Q: What does r²SCAN+rVV10 give for In₂RuMoSe₆ (space group #14)?
A: The mean atomic volume is 23.3 Å3/atom.

Q: What does DFT (PBEsol) give for Mg₃Co₂Ru (space group #164)?
A: The mean atomic volume is 14.3 Å3/atom.